Calculated properties

magnesium-doped ZrO2, antipolar orthorhombic phase (Pbca), 6.25% of cation sites doped, 3.12% of oxygen sites vacant as compensation, clamped to the polar phase's (001) plane at +2% biaxial strain, in its own lowest orientation, one quasi-random Zr30Mg2O62 cell; r2SCAN+rVV10; mean Mg charge state from Bader partitioning, positive for electron loss: 1.77 e; mean Zr charge state from Bader partitioning, positive for electron loss: 2.68 e; mean O charge state from Bader partitioning, positive for electron loss: -1.35 e